* Ca$_3$CdO$_4$ (Imm2): HSE06 calculated minimum direct band gap 3.72 eV, mass per unit volume 3.83 g cm⁻³, energy above the convex hull of competing phases 64 meV atom⁻¹
* Cu$_2$Ga$_2$TeSe$_3$ (C2): r²SCAN calculated minimum direct band gap 0.55 eV
* Ba$_2$LuNbO$_6$ (Fm$\bar{3}$m): HSE06 calculated minimum direct band gap 4.53 eV
* Hg$_3$Cl$_2$ (Fdd2): HSE06 calculated minimum direct band gap 2.36 eV